Computed values

PBEsol gives ordered Hf₀.₂₅Zr₀.₇₅Si₂ (Cm, no. 8) (Imm2 ordering) a density of states within about 0.4 eV of the Fermi energy of 0.263 states/eV per atom and an energy relative to the Cm ordering of -0.033 meV/atom. LDA gives Ti₂Hf₂S₅Se₃ (Pm, no. 6) a density of states within about 0.4 eV of the Fermi energy of 0.223 states/eV per atom. TM gives the zirconium iridium silicide ZrIrSi (Pnma, no. 62) a density of states within about 0.4 eV of the Fermi energy of 0.529 states/eV per atom. LDA predicts that Ti₃C₂Si (P6₃/mmc, no. 194) has a density of states within about 0.4 eV of the Fermi energy of 0.312 states/eV per atom. WC predicts that Nb₃Ru₅Ni₄ intermetallic (Pmmm, no. 47) ((100) plane strained biaxially by -3%) has a density of states within about 0.4 eV of the Fermi energy of 0.844 states/eV per atom. r2SCAN gives WFeCo6 (P4/mmm) (remark: not the ground state) a density of states within about 0.4 eV of the Fermi energy of 0.974 states/eV per atom, a spin polarization near the Fermi level of -46.95 % and a max. atomic spin moment ms of 3.209 μ_B. GAM predicts that Ta₄MoFe₃ intermetallic (I4/mmm, no. 139) has a density of states within about 0.4 eV of the Fermi energy of 0.816 states/eV per atom, a spin polarization near the Fermi level of 25.81 % and a max. atomic spin moment ms of 1.800 μ_B. revTPSS gives Zn6Se5Te (P-3m1) a density of states within about 0.4 eV of the Fermi energy of 0.188 states/eV per atom. vdW-DF3-opt2 predicts that NbSe2 (Pa-3) has a density of states within about 0.4 eV of the Fermi energy of 1.151 states/eV per atom and a total energy per atom referenced to the 2H (trigonal prismatic) polymorph of 430.8 meV/atom. PBEsol gives TiWCo₉Cu intermetallic (R3m, no. 160) (-0.75% [11̄00] uniaxial strain) a density of states within about 0.4 eV of the Fermi energy of 1.097 states/eV per atom, a spin polarization near the Fermi level of -45.72 %, a max. atomic spin moment ms of 1.367 μ_B, a strain energy per atom of 0.552 meV/atom and an applied uniaxial stress (σ > 0 for tension) of -2.128 GPa. r²SCAN+rVV10 predicts that Ga₃B₄N₄P₃ (R3m, no. 160) has a density of states within about 0.4 eV of the Fermi energy of 0.092 states/eV per atom. BEEF-vdW gives the silver tin bismuth phosphide Ag₁₂Sn₂BiP (I4/mmm, no. 139) a density of states within about 0.4 eV of the Fermi energy of 0.290 states/eV per atom. HSE06 gives Ir₆GaAl₅ intermetallic (Cmmm, no. 65) (lattice fixed to that of Co₆GaAl₅) a density of states within about 0.4 eV of the Fermi energy of 0.139 states/eV per atom. PBEsol predicts that the copper cobalt gallium selenide Cu₂CoGaSe₄ (Fmm2, no. 42) (120° spiral spin structure) has a density of states within about 0.4 eV of the Fermi energy of 0.550 states/eV per atom, a max. atomic spin moment ms of 1.812 μ_B and an energy relative to the state initialized with parallel spins of 3.200 meV per Co atom. PBEsol+SOC gives W₂CoPt₉ intermetallic (P4/mmm, no. 123) a density of states within about 0.4 eV of the Fermi energy of 1.076 states/eV per atom, a max. atomic spin moment ms of 1.843 μ_B and a largest single-atom μ_orb (magnitude) of 0.100 μ_B. WC predicts that TaNb₂Ni₂Al₇ intermetallic (Cm, no. 8) has a density of states within about 0.4 eV of the Fermi energy of 0.612 states/eV per atom. r2SCAN predicts that the cobalt palladium boride CoPdB₂ (P2₁/c, no. 14) (+2% strain along [010], no Poisson relaxation) has a density of states within about 0.4 eV of the Fermi energy of 0.462 states/eV per atom. r2SCAN gives Co₃Ga₂Al intermetallic (P4/mmm, no. 123) a density of states within about 0.4 eV of the Fermi energy of 0.555 states/eV per atom. PBEsol gives AlGaIn6N6Sb2 (Cm) (on the lattice of AlGaIn6N6As2) a density of states within about 0.4 eV of the Fermi energy of 0.176 states/eV per atom. MVS gives La8Pt2Se2TeS3 (C2/m) (-2.25% biaxial strain in the (100) plane) a density of states within about 0.4 eV of the Fermi energy of 0.570 states/eV per atom. r2SCAN gives Sc2Cu11AuIn2 (I4/mmm) a density of states within about 0.4 eV of the Fermi energy of 0.384 states/eV per atom. PBEsol gives Pt₅Rh₂Al₇ intermetallic (Cmmm, no. 65) a density of states within about 0.4 eV of the Fermi energy of 0.395 states/eV per atom. PBEsol gives AgSn2InTe4 (Imma) (Imma order with 46% unlike pairs) a density of states within about 0.4 eV of the Fermi energy of 0.369 states/eV per atom and an energy relative to the P2/m ordering of -0.802 meV/atom. HSE03 gives MnRh5Ga6 (Immm) a density of states within about 0.4 eV of the Fermi energy of 0.208 states/eV per atom.